Formula, Symmetry, Case, Theory, Remark, Result
amorphous SiO2 with 4.1 OH per nm², -, "reaction O-H* + O-SnBr3* → (O)2SnBr2* + HBr (later ligand exchange; following O-H* + SnBr4 → O-SnBr3* + HBr; the grafted Sn is bonded to one O of the surface), 1.45 nm² cell", r2SCAN+rVV10, not checked against measurements; one patch of a glass that a learned potential made, "reaction energy to the separated products 1.26 eV; reaction energy, final state = products on the surface before desorption 0.89 eV; desorption energy of the gas-phase product 0.37 eV"
Si-site P complexed with H in the vicinity of the Si(001)–Si3N4 interface, -, "Si side of interface 1, d = 9.3 Å", DFT-r2SCAN, one site in one model; not checked against measurements, "H binding energy at fixed charge state q = +1 (free-atom reference, positive = bound) 0.92 eV; binding energy relative to an isolated H atom with the Fermi level at the Si valence band maximum (positive = bound) 0.92 eV"
aqueous Si-N bond rupture in the Si(OSiH3)3-NHSiH3 cluster model of Si oxynitride with H2PO4⁻ as the etching species, -, "3 extra explicit H2O, [etchant] = 1 M, associative pathway", PBE0-D3(BJ)/SMD//B3LYP-D4, this method missed its lab check, "product-complex free energy at 25 °C, referenced to the free reactants -9.1 kJ/mol"
In-Ga-O in the amorphous phase (In:Ga at. ratio 1:1), -, "O atom (bonded to 1 In and 2 Ga; 3.93 Å from the defect) at an O vacancy holding one H (charge +1; as H on metal; the missing O was bonded to 1 In and 2 Ga; nearest metals Ga at 1.9 Å, In at 2.2 Å, Ga at 2.4 Å, Ga at 2.9 Å and Ga at 3.5 Å)", LAK on r2SCAN geometries, such values missed their lab check; a learned potential made the glass, C_Q (e²qQ/h) of ¹⁷O 5.32 MHz
wurtzite AlN, P63mc, "Al on N's site, charge +4, atom: Al with 4 N at 2.05 to 2.14 Å and 5 Al at 2.45 to 2.49 Å, part of the defect", HSE06 ΔSCF on r2SCAN geometries, "such values missed their lab check, which had only other elements; metastable, as the same atoms form a lower defect", Al 2p binding energy shift with respect to the pristine bulk 3.28 eV
polar orthorhombic Hf0.5Zr0.5O2 (No. 29) with 3.12% of the anions replaced by N and 1.56% of the O sites vacant to balance charge, -, "epitaxially strained to the (001) plane of the polar phase at 0% biaxial strain, in its own lowest-energy orientation, single Hf16Zr16O61N2 SQS", r2SCAN+rVV10, -, average Bader charge of Hf 2.72 e; average Bader charge of Zr 2.67 e; average Bader charge of O -1.36 e; average Bader charge of N -1.71 e
"SiH4(ads) → SiH3(ads) + H(ads) on TaSi2(10-12) (Si termination, Ta precoverage 17.7 nm⁻²)", -, slab area 1.53 × 10⁻¹⁴ cm² per cell, harmonic transition-state theory on r2SCAN+rVV10//rev-vdW-DF2, the same calculation in rev-vdW-DF2 missed its lab check on clean surfaces' barriers; the layer has a lower arrangement that the search missed, log10 of the reactive uptake coefficient per gas-surface collision at T = 300 °C 0.0
non-crystalline Na2Si2O5, -, "reaction Si-O + HF → Si-F + H-O of one molecule with one Si-O bond, single typical site: bond length 1.67 Å, Si under attack with 4 O neighbors, departing O with 2 Si neighbors and a bond angle of 128°", r2SCAN+rVV10, this method missed its lab check on reaction energies; a learned potential made the glass; other bonds change too; the search is unsure in glasses with a metal, "Δ_rE relative to the infinitely separated molecule and glass, negative if exoergic -0.43 eV"
clean GaN(10-10), -, "ordered monolayer of the carboxylic acid C5H10O2 (R-COOH → RCOO* + H*, R = butyl, H* on a surface anion), 4.06 molecules/nm², 2 per cell", r2SCAN+rVV10 on rev-vdW-DF2 geometries, not checked against measurements, SAM formation energy per molecule vs the unfunctionalized surface and gas-phase precursor (negative if exothermic) -3.65 eV
HCOO on acac-precovered Mo(321) (1.8 acac/nm²), -, "1.67 nm² cell, acac: acetylacetonate", rev-vdW-DF2, the layer has a lower arrangement that the search missed, Bader charge on the adsorbate (net) -1.37 e; adsorbate-induced work function change 0.03 eV; largest harmonic frequency of the adsorbed species 2978 1/cm
pristine GaAs(110), -, "Zr atom (bonded to 4 Cl, and to 2 As and Ga of the surface) of intact adsorbed ZrCl4, at a coverage of 0.74/nm²", PBEsol ΔSCF on r2SCAN+rVV10 geometries, "not checked against measurements; less sure, as electrons probably drifted into a level that the hole pulls down; less sure for a transition metal in a compound", ΔE_B(Zr 3d5/2) relative to Zr bound to 4 Cl in ZrCl4(g) -2.34 eV
single Fe adatom on TiN(111) with 1 ML of O occupying the sites of the next N layer, -, -, r2SCAN+rVV10, an idealized termination, shortest distance to an O atom at the transition state of the lowest-barrier hop 1.92 Å; h_TS of the easiest hop (zero at the clean surface's outermost atom) 1.27 Å; Bader partial charge at the lowest-barrier hop's transition state 1.08 e; magnitude of the adatom's Hirshfeld magnetic moment (spin only) at the easiest hop's transition state 3.22 Bohr magnetons
"(100) surface of silicon, initially bare with p(2×2) buckled dimers, after addition of 13.5 fluorine atoms per square nanometer", -, "one impact of a neutral 25 eV Cl atom, perpendicular incidence, target point 0.1 Å from the highest Si, line 1.30 Å from F lying 0.8 Å above the top and 1.50 Å from F lying 0.6 Å above the top, substrate at 0 K", DFT-r2SCAN, "not checked against measurements; one trajectory, not a mean", "energy of the relaxed slab containing the Cl, plus the ejecta at rest, minus that of the untouched slab and the free projectile 0.23 eV"
homogeneous gas-phase protolytic reaction between Hf(CH3O)3F and CH3OH producing Hf(CH3O)4 and HF, -, -, r2SCAN-D4//ωB97X-D3(BJ), the same calculation in ωB97M-V missed its lab check on activation energies; the saddle lies below the separated products, "enthalpy of activation at 298 K (singlet pathway, from separated reactants) -4.0 kJ/mol"
surface reaction COH_ads → CO_ads + H_ads on single-crystal Pt(111), -, -, optB88-vdW//rev-vdW-DF2, the same calculation in rev-vdW-DF2 missed its lab check, transition-state energy relative to the adsorbed reactant 0.98 eV
Ru, "P6_3/mmc, no. 194", "Si-N pair (Si on Ru's site and interstitial N), 96-site supercell, pair distance 1.70 Å, no shared host neighbors, N coordinated to 4 Ru", DFT-r2SCAN, -, change in total relaxation volume on association of the two defects 0.0 Å³; maximum host-atom displacement 0.14 Å; Bader charge on Si 1.31 e; nearest Si–Ru separation 2.35 Å; displacement of Si from the ideal lattice site 0.53 Å; Bader charge on N -1.43 e
non-crystalline In–Ga–Zn oxide with [In]:[Ga]:[Zn] = 4:1:1, -, "H atom (neighbours Ga at 1.59 Å (which has 3 O), In at 2.40 Å (5 O); nearest O at 2.50 and 2.75 Å) at an O vacancy holding one H (charge +1; as H on metal; the missing O was bonded to 2 In and 1 Ga; nearest metals Ga at 1.7 Å, In at 2.4 Å, In at 2.6 Å, In at 3.3 Å and In at 3.6 Å)", LAK on r2SCAN geometries, "such values missed their lab check, which had only other elements; a learned potential made the glass", electric quadrupole coupling constant C_Q of the ²H nucleus 0.071 MHz; asymmetry parameter η of the electric field gradient tensor 0.15
bare (110)-oriented tungsten surface, -, "N atom (in C2H6N; bonded to 2 C, and to 2 W of the surface; one of 2 alike) of the adsorbed product of the step Ti(NMe2)3* → Ti(NMe2)2* + NMe2* (earlier: Ti(NMe2)4 dissociates at its bond to NMe2), at a coverage of 0.88/nm²", r2SCAN ΔSCF on r2SCAN+rVV10 geometries, not checked against measurements; the product may have lower forms, "N 1s binding energy shift with respect to N bound to 2 C and one Ti in gas-phase TDMAT (work function of the adsorbate-free surface added) 0.64 eV; initial-state part of the N 1s shift (relative to N bonded to 2 C and Ti in gaseous Ti(NMe2)4, after adding the adsorbate-free surface's work function) 2.80 eV; final-state (screening) part of the N 1s shift (relative to N bonded to 2 C and Ti in gaseous Ti(NMe2)4, after adding the adsorbate-free surface's work function) -2.16 eV"
bixbyite In2O3, Ia-3, "N on O's site next to Ti on In's site, charge +3, spin 1/2, on the In site with 6 O at a mean 2.19 Å, about C1 symmetry, nucleus: Ti with 5 O at 1.94 to 2.00 Å and 1 N at 1.97 Å, part of the defect, 1.97 Å from the atom with the most spin", DFT-HSE06, -, spin density integrated over the atom's Voronoi cell -0.024 electrons; s-projected spin magnetization within the atom's PAW sphere -0.001 electrons; net p-electron spin within the atom's projector augmented-wave sphere -0.002 electrons; d-orbital spin population in the atom's PAW sphere -0.027 electrons
Cu(P(CH3)3)(acac) adsorbed on Al-terminated θ-CuAl2(001) precovered with 1.6 acac per nm², -, "1.83 nm² cell, acac: acetylacetonate", rev-vdW-DF2, the surface itself rearranges; an adsorbed state may be short-lived; it may split as it lands, "shortest Cu-Al distance (adsorbate Cu, surface Al) 2.40 Å; shortest O-Al distance (adsorbate O, surface Al) 1.85 Å; shortest C-Al distance (adsorbate C, surface Al) 2.08 Å; largest C-C bond length inside the adsorbate 1.52 Å; Cu-O bond length of the adsorbed species 2.19 Å; r_max(C–O), adsorbate-internal bonds 1.52 Å"
"hydroxylated monoclinic HfO2(-111), with 2.3 terminal OH and 2.3 bridging OH per nm²", -, "band of the skeletal bend at Mo bonded to four F and three O (mixed with the Mo-F stretch of F bonded to Hf and Mo; skeletal bend at Hf bonded to two F and six O; one mode per cell) at the reacting site after the step O-MoF5* + H2O → O-MoF4(OH)* + HF (earlier: MoF6 binds at O-H and loses F as HF), 1.3 nm² cell", rev-vdW-DF2, "not checked against measurements; other bonds also changed, which the equation doesn't show; the product may have lower forms; less sure, as it couples to atoms that were held", absolute IR intensity A per cell (E-field perpendicular to the surface) 0.8 km/mol
gaseous CrO2(OH)(OiPr)⁻, -, "doublet, anion of: hydroxo(isopropoxo)dioxochromium", ωB97X-D3(BJ), -, Cr Hirshfeld charge 0.64 e; Hirshfeld charge of each terminal oxygen attached directly to the central chromium -0.47 e; Hirshfeld (stockholder) charge of coordinated OH -0.33 e; OiPr Hirshfeld charge -0.38 e; Hirshfeld atomic spin population of chromium 0.99; Hirshfeld spin density on each terminal O of the central Cr atom -0.03
intermetallic PtAl2, "Fm-3m, no. 225", "vacancy-mediated migration of Ir, substituting for Al, as a complex with a vacant Al site", PBEsol on r2SCAN geometries, the same calculation in r2SCAN missed its lab check, diffusion activation energy at constant vacancy concentration 1.19 eV
theta-Al2O3, -, "oxygen divacancy (Vac_O–Vac_O), charge +1, spin 1/2, on the O site with 3 Al at a mean 1.83 Å and the O site with 3 Al at a mean 1.79 Å, about C1 symmetry, nucleus: Al with 5 O at 1.84 to 1.96 Å, 3.48 Å from the atom with the most spin", r2SCAN on HSE06 geometries, this charge is never the stable one; the isotropic part lacks core polarization, isotropic hyperfine parameter a for ²⁷Al 71.1 MHz; ²⁷Al anisotropic hyperfine constant b (A∥ = a + 2b) 7.29 MHz
β-Si3N4(10-10) with surface densities of 4.5 nm⁻² for NH2 and 4.5 nm⁻² for NH, -, "band of the twist of NH2 bonded to Hf and Si (mixed with the wag of NH2 bonded to Hf and Si; rock of CH3 bonded to N; one mode per cell) at the reacting site after the step N-H* + Hf(NMe2)4 → N-Hf(NMe2)3* + HNMe2, computational cell 1.3 nm² in area", DFT-PBEsol, not checked against measurements; the product may have lower forms, absolute IR intensity A per cell (E-field perpendicular to the surface) 20 km/mol
Cl_O defect in a-In-Ga-Zn-O with a cation ratio of In:Ga:Zn = 5:1:6, -, "O site, first coordination shell in the undefected structure: 3 In at 2.14, 2.20, 2.21 Å", DFT-HSE06, a learned potential made the glass; not checked against measurements; one site in one model; includes a lasting rearrangement of the glass, "Fermi level, counted upwards from the conduction band minimum, at which the ion takes two electrons and parts into a neutral O vacancy and a distant ion (charge +1) 0.45 eV"
amorphous In-Ga-Zn oxide (In:Ga:Zn = 1:4:1), -, "In atom (with a share of the trapped electrons; neighbours O at 2.14, 2.17, 2.20, 2.27 and 2.49 Å; nearest metal Ga at 2.68 Å; 2.75 Å from the defect) at interstitial H (charge -1; as a hydroxyl; nearest metals Ga at 2.5 Å, In at 2.7 Å, In at 2.8 Å, In at 3.2 Å and Ga at 3.2 Å)", DFT-r2SCAN, "not checked against measurements; a learned potential made the glass; metals trap two of the electrons, and in HSE06 such forms are almost never as stable as charge +1; without the cell's charged background, about 0.2 eV higher per unit of positive charge; with the core hole its sign may differ", "initial-state indium 1s core-electron binding energy minus its mean value in the film without defects -0.26 eV; In 1s binding energy shift without final-state effects, relative to the same atom in the absence of the defect -0.13 eV"
interstitial oxygen near the interface between amorphous HfO2 and the underlying amorphous InGaZnO4, -, "3.2 Å into the amorphous HfO2 from interface 2, bonded to 1 Hf + 1 O at charge +2, bonded to 1 Ga + 2 In + 1 Zn at charge -2, Fermi level at the VBM of amorphous InGaZnO4, against O2 molecules", HISS, one site in one model; its depth differs with its charge; not checked against measurements, ΔH_f (q = +1) -0.28 eV
rhombohedral LaAlO3, -, As at an interstitial site (As_i), r2SCAN with HSE06 band edges, a lower state may be missing; the guest may have taken a host atom's site; r2SCAN misplaces the host's 4f levels; an unsure finite-size correction; the host's gap may be too narrow, (+5/+3) CTL above the VBM 1.60 eV; (+5/+3) CTL below the CBM 3.72 eV
non-crystalline In–Ga–Zn oxide with [In]:[Ga]:[Zn] = 3:1:1, -, "In atom (bonded to 5 O; 3.95 Å from the defect) at interstitial H (charge -1; as a hydroxyl; nearest metals Zn at 2.6 Å, In at 2.9 Å, In at 2.9 Å, Ga at 3.0 Å and In at 3.1 Å)", DFT-r2SCAN, "such values missed their lab check, which had only other elements; a learned potential made the glass; it may ionize in a larger cell; metals trap two of the electrons, and in HSE06 such forms are almost never as stable as charge +1", ¹¹⁵In C_Q 73 MHz; asymmetry parameter η of the electric field gradient tensor 0.77
α-AlF3(01-12) at the hexacoordinated surface site, -, "reaction Al* + 3 F* + 2 Zn(C2H5)2(g) → Al vacancy + AlF(C2H5)2(g) + 2 ZnF(C2H5)(g) at a top Al atom (originally bonded to 6 F), periodic surface cell, 1.92 nm² in area", r2SCAN+rVV10, this method missed its lab check on which materials etch, total reaction energy per atom removed 7.13 eV
Zr diffusion along the coincidence interface of Cu(111) with β-Si3N4(0001), -, "matched at 9:1 surface cells, rotated by 0°, Si3N4 strained by -0.3% and -0.3%", DFT-PBEsol, the same calculation in r2SCAN missed its lab check; an idealized interface; may depend on the cell's width, excess energy of the Zr_Cu–V_Cu defect complex over the most favorable Zr state there 0.00 eV